Simulation summary

[r2SCAN+rVV10 on rescaled r2SCAN geometries] vanadium monocarbide (VC) [Fm3̄m, #225], H in an interstitial position (Hᵢ), energetically preferred site, H with 1 neighboring C, referenced to H₂ gas (remark: not checked against measurements; run without spin, though r2SCAN would give the crystal moments): solution energy E_sol excluding zero-point energy = 1.66 eV, solution energy including r2SCAN zero-point energy = 1.80 eV
[HSE06 ΔSCF on r2SCAN+rVV10 geometries] alpha-quartz SiO₂(0001) bearing 9.7 geminal silanol groups per square nanometer, F atom (bonded to O of the surface; accepting an H bond from O) of reacted F2 (split into FHO (with OH from the slab, with no bond to the surface) and F (on Si)), coverage 0.70 × 10¹⁴ cm⁻² (remark: not checked against measurements; other products may be lower; less sure, as electrons probably drifted into a level that the hole pulls down): BE(F 1s) − BE(F 1s, F bonded to F in F₂ gas) = -3.61 eV
[PBEsol ΔSCF on r2SCAN+rVV10 geometries] amorphous Al₂O₃ surface with OH at an areal density of 7.2 nm⁻², surface O atom (bonded to H and Al, and to Si of the adsorbate; 0.1 Å below the adsorbate-free surface's top heavy atom) beside intact adsorbed SiH3Cl, coverage 0.90 × 10¹⁴ cm⁻² (remark: its lab check passed, but had no case like this; one small patch, and a learned potential made the glass; the surface is metastable, as it has a lower form; a bond of the surface opens): O 1s core ionization energy (relative to the vacuum level of the surface with no adsorbate, calibrated using one experimental peak) = 538.09 eV, O 1s relative binding energy (substrate line set to zero) = 2.05 eV
[optB88-vdW//rev-vdW-DF2] elementary step Si₂H₆_ad → 2 SiH₃_ad on Mo(110) with an O precoverage of 8.0 × 10¹⁴ atoms/cm², supercell area of 1.12 nm² (remark: the same calculation in rev-vdW-DF2 missed its lab check on clean surfaces' barriers; the layer rearranges into a higher form than its reference, and a lower one may exist; an adsorbate has partly split; an adsorbed state may be short-lived; it may split as it lands): activation energy from the adsorbed reactant = 0.44 eV
[DFT (PBEsol)] amorphous Si3N4 with 4.3 F and 4.3 NH per nm², band of the bend of NH bonded to two Si (mixed with the antisymmetric Si-N stretch of NH bonded to two Si; the higher in wavenumber of 2 such; 4 modes per cell), 1.2 nm² surface cell (remark: not checked against measurements; one small patch, and a learned potential made the glass): out-of-plane IR intensity per cell = 31 km/mol
[HSEsol] rutile stannic oxide, Zn on the Sn site (Zn_Sn), most favourable atomic arrangement for each defect charge (remark: the supercell may bias an open shell's anisotropy; not checked against measurements): min eig(Pij), elastic dipole tensor, q = -1, EF − E_VBM = 0 (positive for expansion) = 1.2 eV, middle principal elastic dipole moment at charge -1, Fermi level at VBM (sign convention: positive expands the crystal) = 1.2 eV, most positive principal value of the elastic dipole tensor for charge state -1, Fermi level pinned at the VBM (positive for an expansive defect) = 6.1 eV
[PBEsol on HSE06 geometries] B4 zinc(II) oxide, Ru on the Zn site (Ru_Zn), charge +3, spin 1/2, about Cs symmetry, nucleus: O with 4 Zn at 1.93 to 1.99 Å, 3.95 Å from the atom with the most spin, mean of 2 alike: a_iso(¹⁷O) = -3.99 MHz, anisotropic ¹⁷O hyperfine coupling constant b (A∥ = a + 2b) = -1.94 MHz, CQ(¹⁷O) = 0.43 MHz, local spin population from Voronoi analysis = 0.011 electrons
[ωB97M-V without VV10//ωB97X-D3(BJ)] gaseous NF2, name: nitrogen difluoride: permanent electric dipole moment = 0.08 D